Simulation summary

Zn3RhLa2 (space group Pmm2, No. 25) by r2SCAN → mean density of states in a window of roughly ±0.4 eV centred on EF 0.710 states/eV per atom
Ti4C3As (space group P63/mmc), B substituting for C (site 1 of 2), 16.7% B by PBEsol → mean density of states in a window of roughly ±0.4 eV centred on EF 0.378 states/eV per atom
Al2InP2Sb (space group P3m1, No. 156), Si_P defect (next to 3 Al and 1 In), 25% Si-doped by PBEsol → mean density of states in a window of roughly ±0.4 eV centred on EF 0.176 states/eV per atom
SrCaN4 (space group C2), Ba substituting for Ca, 11.1% Ba by r2SCAN+SOC → mean density of states in a window of roughly ±0.4 eV centred on EF 0.458 states/eV per atom
Al3NiCu2 (space group P4/mmm, No. 123) by r2SCAN → mean density of states in a window of roughly ±0.4 eV centred on EF 0.202 states/eV per atom
ordered YTe0.5S0.5 (space group R3m, No. 160), Se_Te defect, 1 in every 13 substituted by PBEsol (remark: doubtful: the average over energy may be far from the value at the Fermi level itself, and can even change the other way) → mean density of states in a window of roughly ±0.4 eV centred on EF 0.281 states/eV per atom
Ca3N (space group P63/mcm, No. 193) by SOGGA → mean density of states in a window of roughly ±0.4 eV centred on EF 0.555 states/eV per atom
NiIr4 (space group R-3m, No. 166), Ag_Ni defect, 1 in every 7 substituted by WC → mean density of states in a window of roughly ±0.4 eV centred on EF 1.131 states/eV per atom
Mg3Y3AgCuZn (space group P-6), neutral Ag-on-Y antisite, 27-atom cell by HISS → mean density of states in a window of roughly ±0.4 eV centred on EF 0.608 states/eV per atom
Ni6Pt2LaCaB2 (space group P6/mmm, No. 191), B_Pt^× defect, 36-atom supercell by SG4 → mean density of states in a window of roughly ±0.4 eV centred on EF 0.452 states/eV per atom
NiRhYB2C (space group I-4m2, No. 119) by r2SCAN → mean density of states in a window of roughly ±0.4 eV centred on EF 0.195 states/eV per atom
Zr3CN2 (space group P-6m2, No. 187) by r2SCAN+SOC → mean density of states in a window of roughly ±0.4 eV centred on EF 0.248 states/eV per atom
Nb3ZrC2N2 (space group P4/mmm, No. 123) by r2SCAN → mean density of states in a window of roughly ±0.4 eV centred on EF 0.383 states/eV per atom
Cu2RhTa (space group I-4m2, No. 119), Rh_Ta^× defect, 36-atom supercell by HSE12s → mean density of states in a window of roughly ±0.4 eV centred on EF 0.348 states/eV per atom
CaMg2Co9 (space group C2/m) by PBEsol → mean density of states in a window of roughly ±0.4 eV centred on EF 1.189 states/eV per atom, spin polarization near EF -64.87 %, largest atomic spin magnetic moment 1.679 Bohr magnetons
VMoS2Se2 (space group P-6m2, No. 187), Se_Mo^× defect, 24-atom supercell by vdW-DF2 → mean density of states in a window of roughly ±0.4 eV centred on EF 0.507 states/eV per atom, spin polarization near EF -21.73 %, total magnetization of the cell 2.998 Bohr magnetons, largest atomic spin magnetic moment 0.855 Bohr magnetons